Calculated properties

Formula, Symmetry, Method, N(E_F) [per eV per atom]
Mg2LaCa, "P4/mmm, tetragonal", r²SCAN, 0.58
NiVSb, "P4/nmm, tetragonal", r²SCAN, 0.52
InFe8Ti3, "R3m, rhombohedral", r²SCAN, 0.50
Ba7Cu3, P63mc, r²SCAN, 0.89
ordered Ba0.75Sr0.25Pt2, "R3m, rhombohedral", r²SCAN, 0.53
Ti4AlCO2, P63/mmc, r²SCAN, 0.54
IrNiWV, "Pmmm, orthorhombic", r²SCAN, 0.53
Sr2LaPd2, P4/mbm, r²SCAN, 0.72
Y6FeAl2, P-62m, r²SCAN, 0.70
InTiZr6, "P4/mmm, tetragonal", r²SCAN, 1.15
Co16VY2, "R3m, rhombohedral", r²SCAN, 0.91
InNbTi, "P63/mmc, hexagonal", r²SCAN, 0.48
Ni6WNb, "Pmm2, orthorhombic", r²SCAN, 0.58
Ta2CuTe4, "Pm, monoclinic", r²SCAN, 0.42
SnPt4Pd4, "I4/mmm, tetragonal", r²SCAN, 1.02
Ag2PdLa8, "C2/m, monoclinic", r²SCAN, 0.84
Au5Pd6Fe, "Cmmm, orthorhombic", r²SCAN, 0.40
Y3Pd3Al, Cmcm, r²SCAN, 0.53
HfZrMnRu, P4mm, r²SCAN, 0.74
GeIrSe4, "C2/m, monoclinic", r2SCAN+rVV10, 0.78
Li4Hg4In3, P2/m, r²SCAN, 0.32
TaPt9Cu2, P4/mmm, r²SCAN, 1.06
Al3Ir, "Cmcm, orthorhombic", r²SCAN, 0.19
Ru5TaHf2Si2, "P4/mbm, tetragonal", r²SCAN, 0.35
RhSr2Ge2, "C2/m, monoclinic", r²SCAN, 0.40
Ag4Cu3, "I4mm, tetragonal", r²SCAN, 0.27
AuV6As, "Pm-3, cubic", r²SCAN, 0.52
GaPt2Sc2Ge3, "Cm, monoclinic", r²SCAN, 0.22
PaPt3, P63/mmc, r²SCAN, 0.43
BaAu6In4, P-6, r²SCAN, 0.44
AlCa2Li, "Fm-3m, cubic", r²SCAN, 0.63
V2PaCaO8, "I-4m2, tetragonal", r²SCAN, 0.31